crystal	case	theory	remark	result
gaseous MoCl5(SMe)	name: pentachloro(methanethiolato)molybdenum	G0W0@ωB97X-D3(BJ)//ωB97X-D3(BJ)	not checked against measurements; spin-contaminated	binding energy of occupied level 19, counted from the highest, with levels of like energy grouped 21.0 eV; binding energy of occupied level 20, counted from the highest, with levels of like energy grouped 21.7 eV; binding energy of occupied level 21, counted from the highest, with levels of like energy grouped 24.4 eV; binding energy of occupied level 22, counted from the highest, with levels of like energy grouped 24.7 eV; binding energy of occupied level 23, counted from the highest, with levels of like energy grouped 25.1 eV; binding energy of occupied level 24, counted from the highest, with levels of like energy grouped 25.7 eV
gaseous La(OH)(OiPr)2	name: hydroxodiisopropoxolanthanum	G0W0@ωB97X-D3(BJ)//ωB97X-D3(BJ)	not checked against measurements	binding energy of occupied level 19, counted from the highest, with levels of like energy grouped 29.5 eV
gaseous Ru(C4H6)(CO)2	name: (butadiene)dicarbonylruthenium	G0W0@ωB97X-D3(BJ)//ωB97X-D3(BJ)	not checked against measurements	binding energy of occupied level 19, counted from the highest, with levels of like energy grouped 25.9 eV; binding energy of occupied level 20, counted from the highest, with levels of like energy grouped 34.2 eV
gaseous FeI2(CO)	name: carbonyldiiodoiron	G0W0@ωB97X-D3(BJ)//ωB97X-D3(BJ)	not checked against measurements	binding energy of occupied level 19, counted from the highest, with levels of like energy grouped 21.0 eV; binding energy of occupied level 20, counted from the highest, with levels of like energy grouped 21.0 eV; binding energy of occupied level 21, counted from the highest, with levels of like energy grouped 37.4 eV
gaseous PtF(acac)	name: (acetylacetonato)fluoroplatinum	G0W0@ωB97X-D3(BJ)//ωB97X-D3(BJ)	not checked against measurements	binding energy of occupied level 19, counted from the highest, with levels of like energy grouped 17.0 eV; binding energy of occupied level 20, counted from the highest, with levels of like energy grouped 17.8 eV; binding energy of occupied level 21, counted from the highest, with levels of like energy grouped 18.9 eV; binding energy of occupied level 22, counted from the highest, with levels of like energy grouped 20.1 eV; binding energy of occupied level 23, counted from the highest, with levels of like energy grouped 23.3 eV; binding energy of occupied level 24, counted from the highest, with levels of like energy grouped 24.6 eV